At the DFT-r2SCAN level, C on O's site next to Sr on Zr's site in monoclinic ZrO2 [P21/c] (charge -2, on the O site with 4 Zr at 2.15 to 2.27 Å) (remark: such values missed their lab check) shows an O 1s initial-state CLS (binding-energy scale, perfect-crystal reference) of one atom at a distance of 2.4 Å from the defect centre of -0.79 eV, an O 1s initial-state CLS (binding-energy scale, perfect-crystal reference) of one atom at a distance of 2.5 Å from the defect centre of -0.56 eV, an O 1s initial-state CLS (binding-energy scale, perfect-crystal reference) of one atom at a distance of 2.7 Å from the defect centre of 1.04 eV, an O 1s initial-state CLS (binding-energy scale, perfect-crystal reference) of one atom at a distance of 3.0 Å from the defect centre of -0.82 eV, an initial-state ΔEB(O 1s), defective minus perfect crystal, for a single atom 3.1 Å from the defect centre (lower signed value of 2 site types there) of -0.78 eV and an initial-state ΔEB(O 1s) w.r.t. perfect crystal (one atom at r = 3.1 Å from defect center, higher-valued of 2 site types at this r) of -0.41 eV.
At the DFT-r2SCAN level, the point defect Co_Ge in rutile GeO₂ (charge state -1) (remark: such values missed their lab check) shows an initial-state ΔEB(O 1s) w.r.t. perfect crystal (avg. of 4 atoms at r = 1.9 Å from defect center, lower-valued of 2 site types at this r) of -0.67 eV, an initial-state O 1s core-level binding energy shift relative to the pristine crystal, averaged over 2 atoms at 1.9 Å from the defect center (higher value of 2 inequivalent site types at that distance) of -0.54 eV, an initial-state Ge 2p core-level binding-energy shift relative to the perfect crystal, averaged over 2 atoms 2.8 Å from the defect center of -0.52 eV, an initial-state O 1s core-level binding-energy shift relative to the perfect crystal, averaged over 4 atoms 3.4 Å from the defect center of -0.30 eV and an initial-state Ge 2p core-level binding-energy shift relative to the perfect crystal, averaged over 3 atoms 3.4 Å from the defect center of -0.34 eV.
At the DFT-r2SCAN level, Ga on In's site next to W on In's site in bixbyite In2O3 [Ia-3] (charge +3, on the In site with 6 O at 2.13 to 2.23 Å) (remark: such values missed their lab check) shows an O 1s initial-state CLS (binding-energy scale, perfect-crystal reference) of one atom at a distance of 2.9 Å from the defect centre of 1.96 eV, an O 1s initial-state CLS (binding-energy scale, perfect-crystal reference) of one atom at a distance of 3.3 Å from the defect centre of 0.92 eV, an O 1s initial-state CLS (binding-energy scale, perfect-crystal reference) of one atom at a distance of 3.5 Å from the defect centre of 1.90 eV and an O 1s initial-state CLS (binding-energy scale, perfect-crystal reference) of one atom at a distance of 3.7 Å from the defect centre of 0.83 eV.
At the DFT-r2SCAN level, the V_Zr–W_Hf center in HfO₄Zr [Pc] (ferroelectric orthorhombic phase with alternating (001) planes of Hf and Zr, q = 0) (remark: such values missed their lab check) shows an O 1s initial-state CLS (binding-energy scale, perfect-crystal reference) of one atom at a distance of 1.1 Å from the defect centre of 1.36 eV, an O 1s initial-state CLS (binding-energy scale, perfect-crystal reference) of one atom at a distance of 2.0 Å from the defect centre of 0.74 eV, an O 1s initial-state CLS (binding-energy scale, perfect-crystal reference) of one atom at a distance of 2.2 Å from the defect centre of 1.23 eV, an initial-state ΔEB(O 1s), defective minus perfect crystal, for a single atom 2.7 Å from the defect centre (lower signed value of 2 site types there) of -0.73 eV, an initial-state ΔEB(O 1s) w.r.t. perfect crystal (one atom at r = 2.7 Å from defect center, higher-valued of 2 site types at this r) of 0.36 eV and an initial-state ΔEB(O 1s), defective minus perfect crystal, for a single atom 2.8 Å from the defect centre (lower signed value of 2 site types there) of 0.80 eV.
According to DFT-r2SCAN, the Sn_Ga–Mg_Ga center in β-Ga₂O₃ (Ga site (6 × O, 1.94–2.07 Å), q = 0) (remark: such values missed their lab check) has an O 1s initial-state CLS (binding-energy scale, perfect-crystal reference) of one atom at a distance of 3.3 Å from the defect centre of -0.75 eV, an initial-state ΔEB(O 1s), defective minus perfect crystal, for a single atom 3.4 Å from the defect centre (lower signed value of 2 site types there) of -0.49 eV and an initial-state O 1s core-level binding energy shift relative to the pristine crystal, averaged over 2 atoms at 3.4 Å from the defect center (higher value of 2 inequivalent site types at that distance) of 0.43 eV.
At the DFT-r2SCAN level, the Si_Al–La_Al center in α-Al₂O₃ (charge state -1) (remark: such values missed their lab check) shows an O 1s initial-state CLS (binding-energy scale, perfect-crystal reference) of one atom at a distance of 1.3 Å from the defect centre of 0.26 eV, an O 1s initial-state CLS (binding-energy scale, perfect-crystal reference) of one atom at a distance of 1.9 Å from the defect centre of -1.89 eV, an O 1s initial-state CLS (binding-energy scale, perfect-crystal reference) of one atom at a distance of 2.0 Å from the defect centre of 0.54 eV, an O 1s initial-state CLS (binding-energy scale, perfect-crystal reference) of one atom at a distance of 2.3 Å from the defect centre of -1.17 eV, an O 1s initial-state CLS (binding-energy scale, perfect-crystal reference) of one atom at a distance of 2.5 Å from the defect centre of 0.59 eV and an O 1s initial-state CLS (binding-energy scale, perfect-crystal reference) of one atom at a distance of 2.6 Å from the defect centre of -0.70 eV.
At the DFT-r2SCAN level, Nb on Hf's site next to a vacancy of O in monoclinic HfO2 [P21/c] (charge +1, on the O site with 4 Hf at 2.14 to 2.25 Å) (remark: such values missed their lab check) shows an O 1s initial-state CLS (binding-energy scale, perfect-crystal reference) of one atom at a distance of 2.0 Å from the defect centre of 0.52 eV, an O 1s initial-state CLS (binding-energy scale, perfect-crystal reference) of one atom at a distance of 2.1 Å from the defect centre of 0.63 eV, an O 1s initial-state CLS (binding-energy scale, perfect-crystal reference) of one atom at a distance of 2.2 Å from the defect centre of 0.29 eV, an O 1s initial-state CLS (binding-energy scale, perfect-crystal reference) of one atom at a distance of 2.4 Å from the defect centre of 0.86 eV, an O 1s initial-state CLS (binding-energy scale, perfect-crystal reference) of one atom at a distance of 2.7 Å from the defect centre of 0.44 eV and an O 1s initial-state CLS (binding-energy scale, perfect-crystal reference) of one atom at a distance of 3.0 Å from the defect centre of 0.39 eV.
At the DFT-r2SCAN level, the Zr_Sc–Zr_Sc center in bixbyite O₃Sc₂ (Sc site (6 × O, 2.08–2.16 Å), q = -2) (remark: such values missed their lab check) shows an O 1s initial-state CLS (binding-energy scale, perfect-crystal reference) of one atom at a distance of 3.6 Å from the defect centre of -0.57 eV, an O 1s initial-state CLS (binding-energy scale, perfect-crystal reference) of one atom at a distance of 3.8 Å from the defect centre of -0.32 eV, an O 1s initial-state CLS (binding-energy scale, perfect-crystal reference) of one atom at a distance of 4.1 Å from the defect centre of -0.60 eV and an O 1s initial-state CLS (binding-energy scale, perfect-crystal reference) of one atom at a distance of 5.1 Å from the defect centre of -0.60 eV.
According to DFT-r2SCAN, Zr on Y's site next to interstitial O in cubic Y2O3 [Ia-3] (charge -1, on the Y site with 6 O at 2.25 to 2.33 Å) (remark: such values missed their lab check) has an O 1s EB(defective) − EB(pristine), initial state only, single atom, 3rd highest value of 3 kinds of site at 3.5 Å from the defect centre of -0.55 eV, an initial-state O 1s core-level binding energy shift relative to the pristine crystal for an atom 3.5 Å from the defect center (2nd highest value among 3 inequivalent site types at that distance) of -0.45 eV, an oxygen 1s initial-state core-level shift (CLS) in binding energy with respect to the pristine crystal, for the one atom with the highest value among 3 inequivalent types 3.5 Å from the center of the defect of -0.38 eV, an O 1s initial-state CLS (binding-energy scale, perfect-crystal reference) of one atom at a distance of 5.0 Å from the defect centre of -0.39 eV and an O 1s initial-state CLS (binding-energy scale, perfect-crystal reference) of one atom at a distance of 5.3 Å from the defect centre of -0.41 eV.
At the DFT-r2SCAN level, the V_Al–Si_Al center in rhombohedral AlLaO₃ [R-3c] (charge state -2) (remark: such values missed their lab check) shows an O 1s initial-state CLS (binding-energy scale, perfect-crystal reference) of one atom at a distance of 0.3 Å from the defect centre of -0.39 eV, an initial-state O 1s core-level binding-energy shift relative to the perfect crystal, averaged over 2 atoms 2.6 Å from the defect center of 0.15 eV, an initial-state ΔEB(O 1s) w.r.t. perfect crystal (avg. of 2 atoms at r = 2.7 Å from defect center, lower-valued of 2 site types at this r) of -0.90 eV, an initial-state O 1s core-level binding energy shift relative to the pristine crystal, averaged over 2 atoms at 2.7 Å from the defect center (higher value of 2 inequivalent site types at that distance) of 0.17 eV, an initial-state O 1s core-level binding-energy shift relative to the perfect crystal, averaged over 2 atoms 2.9 Å from the defect center of -0.89 eV and an O 1s initial-state CLS (binding-energy scale, perfect-crystal reference) of one atom at a distance of 3.7 Å from the defect centre of 0.30 eV.
At the DFT-r2SCAN level, the V_O–Y_Hf center in hafnon (HfO₄Si) (charge state -1) (remark: such values missed their lab check) shows an initial-state ΔEB(O 1s) w.r.t. perfect crystal (one atom at r = 3.2 Å from defect center, higher-valued of 2 site types at this r) of -0.62 eV, an initial-state O 1s core-level binding-energy shift relative to the perfect crystal, averaged over 2 atoms 3.3 Å from the defect center of -0.15 eV, an initial-state ΔEB(O 1s) w.r.t. perfect crystal (avg. of 2 atoms at r = 3.4 Å from defect center, lower-valued of 2 site types at this r) of -0.51 eV and an initial-state ΔEB(O 1s) w.r.t. perfect crystal (one atom at r = 3.4 Å from defect center, higher-valued of 2 site types at this r) of -0.44 eV.